According to DFT-r2SCAN, Cu at the coincidence interface of Al(111) with Al2-terminated α-Al2O3(0001) (most stable site, one solute atom per 0.83 nm², matched at 3:1 surface cells, rotated by 30°, Al2O3 strained by 2.8% and 2.8%) (remark: an idealized interface, with no sites tried inside the Al2O3; the interface's composition is only metastable) has a distance between the copper solute and its closest aluminum neighbor of 2.56 angstrom, a μ_Hirshfeld(Cu solute) of 0.00 μ_B and a volume of the Voronoi polyhedron around the Cu solute of 15.6 Å3.
At the DFT-r2SCAN level, RuAl (CsCl prototype), Σ5 (310)[001] symmetric tilt GB, Cu on Al site (most stable site, one solute atom per 0.84 nm²) shows a distance between the copper solute and its closest aluminum neighbor of 2.40 angstrom, a distance between the copper solute and its closest ruthenium neighbor of 2.59 angstrom, a net atomic charge of the Cu solute (Bader) of -0.25 e and a volume of the Voronoi polyhedron around the Cu solute of 15.2 Å3.